formula; space group; case; functional; electron affinity (EA) [eV]
palladium pyrophosphate(100) surface; C2/c; top layer a half layer of Pd, then O, from the bulk band edges; HSE; 4.44
Ba3Cl3F6In(11-20) surface; P6_3/m; top layer Cl, then BaCl and BaF2, from the bulk band edges; r²SCAN; 2.07
AsIn3P2(101) surface; Cc; top layer AsIn3P2, then AsIn3P2, from the bulk band edges; r²SCAN+rVV10; 4.55
Na2TiGeO5; P4/nmm; (100) surface, ending in half a plane of Na over O, from the bulk band edges; HSE; 1.57
KSb2Se4(011) surface; P-1; top layer Se, then Se and K, from the bulk band edges; r²SCAN+rVV10; 3.48
Hg2(H4TeO6)(H6TeO6)·2H2O(010) surface; P-1; top layer O, then H (out of HO), H, O (out of HO), O, H (out of HO), H2Te, O (out of HO) and O, from the bulk band edges; HSE; 2.69
S3Sb16Se21(001) surface; P-1; top layer 3 Se, then S and 4 Sb, from the bulk band edges; r²SCAN+rVV10; 4.18
Cu7O12Y(100) surface; Im-3; top layer YCu3O4, then 2 O, from the bulk band edges; HSE; 4.63
CsF4Ti(100) surface; P4/nmm; top layer a half layer of CsF, then F, from the bulk band edges; HSE; 0.81
ZnPt3O6; Cmmm; (001) surface, ending in half a plane of Pt2O2 over ZnPtO4, from the bulk band edges; HSE; 5.13
AgCuSiTe4Zn(101) surface; I-4; top layer a half layer of Zn, then Te, from the bulk band edges; r²SCAN+rVV10; 4.51
Ba3Sc4O9; R-3m; (0001) surface, ending in Sc over 3 O, from the bulk band edges; HSE; -2.16
F3ISn2(100) surface; Cmcm; top layer F3ISn2, then F3ISn2, from the bulk band edges; r²SCAN; 2.67
Ge2Sb2Se5(0001) surface; P-3m1; top layer Se, then Sb, from the bulk band edges; r²SCAN+rVV10; 4.57
skutterudite Co2Ge3S3; R-3; (01-12) surface, ending in S over Ge, from the bulk band edges; HSE; 3.81
Ag5O4PTe(101) surface; P4/nmm; top layer 2 O, then O, from the bulk band edges; r²SCAN; 4.67
strontium orthostannate(110) surface; Cmce; top layer O, then O and Sr, from the bulk band edges; r²SCAN; 2.26
Ca2CrN3(001) surface; P-1; top layer N, then Ca, from the bulk band edges; r²SCAN; 3.01
CaFeOSe(130) surface; Cmc2_1; top layer O, then Fe, from the bulk band edges; r²SCAN; 2.68
CaO4Sb2(60-1) surface; C2/m; top layer a half layer of Sb, then O, O, O, a half layer of Sb, Ca, a half layer of Sb, O, O, O, O, O, a half layer of Sb and Ca, from the bulk band edges; HSE; 2.05
Ba2Cu2LaO8Ta(103) surface; P4/mmm; top layer a half layer of O, then O, from the bulk band edges; r²SCAN; 4.82
MoN3Y(001) surface; C2/c; top layer N, then 2 N, from the bulk band edges; r²SCAN; 3.78
Sr2YGaTe5; Cmc21; (100) surface, ending in half a plane of Sr2YGaTe5 over Sr2YGaTe5, from the bulk band edges; r²SCAN+rVV10; 3.99
O10Sn3Sr4(001) surface; I4/mmm; top layer O, then Sr, from the bulk band edges; r²SCAN; 2.07
Ca2CoWO6; P21/c; (10-1) surface, ending in O over O, from the bulk band edges; HSE; 3.28
CdBe4Te5; I-4m2; (001) surface, ending in half a plane of Cd over Te, from the bulk band edges; r²SCAN+rVV10; 2.07
C2FeN7Sr6(010) surface; P2_12_12; top layer a half layer of N, then C, N, Sr, Sr, SrN, FeN, SrN, Sr, Sr, N, C, 2 N and C, from the bulk band edges; r²SCAN; 1.62
half-Heusler RhSnTa(331) surface; -; top layer a half layer of Ta, then Sn, from the bulk band edges; r²SCAN; 3.48
tolovkite (IrSbS); P213; (110) surface, ending in S over Ir, from the bulk band edges; r²SCAN; 3.82
Al2GeTe; I-42d; (001) surface, ending in half a plane of Al over GeTe, from the bulk band edges; HSE; 3.61
Na2Pd(NO3)4; P21/c; (001) surface, ending in half a plane of O over O, N, O, half a plane of O and Na, from the bulk band edges; HSE; 4.64
K2SrCu(NO2)6; Fmmm; (001) surface, ending in 2 O over SrCuN4O4, from the bulk band edges; HSE; 3.72